We ran r2SCAN on Pb2CdSSe2 (space group I4mm) and found that its formation energy is -0.66 eV per atom.
We ran PBEsol on CoAu intermetallic (space group P4/nmm, no. 129) and found that its formation energy is 0.14 eV per atom.
When sodium actinium lutetium telluride (Na$_2$AcLuTe$_4$) (space group P2/m, no. 10) is calculated with r²SCAN+SOC, the formation energy is -1.55 eV per atom.
When lanthanum yttrium copper oxide (La$_2$YCu$_3$O$_6$) (space group C2/m, no. 12) is calculated with MACE-MPA-0+D3(BJ) (machine-learned potential), the formation energy is -2.46 eV per atom.
We ran r2SCAN on Fe$_2$Pt$_3$Ni intermetallic (space group C2/m, no. 12) and found that its formation energy is -0.31 eV per atom.
We ran r2SCAN on Nb3VC2N2 (space group R-3m) and found that its formation energy is -0.89 eV per atom.
When TaMoRu3Rh3 (space group P-6m2) is calculated with HSE06 (remark: doubtful: it includes the strain energy of another functional's geometry), the formation energy is -0.38 eV per atom.
We ran r2SCAN on lanthanum yttrium indium oxide (La$_3$YIn$_4$O$_{12}$) (space group Pm, no. 6) and found that its formation energy is -2.80 eV per atom.
When stannite Cu$_2$GeSe$_4$Zn is calculated with LDA, the formation energy is -0.34 eV per atom.
When La4S4TeSe (space group C2/m) is calculated with SG4, the formation energy is -1.95 eV per atom.
We ran HSE06 on Mo$_3$Ru intermetallic (space group P2/m, no. 10) (remark: doubtful: it includes the strain energy of another functional's geometry) and found that its formation energy is 0.13 eV per atom.
We ran PBEsol on LaGeNO2 (space group Imma) and found that its formation energy is -1.96 eV per atom.
When Cd$_2$O$_4$Si (space group P$\bar{3}$m1, no. 164) is calculated with r2SCAN, the formation energy is -1.98 eV per atom.
When MgLuScIn (space group F-43m) is calculated with r2SCAN, the formation energy is -0.34 eV per atom.
We ran vdW-DF on TaAgPtZn intermetallic (space group I$\bar{4}$m2, no. 119) and found that its formation energy is -0.16 eV per atom.
We ran r2SCAN on HfZrCo4 (space group F-43m) and found that its formation energy is -0.17 eV per atom.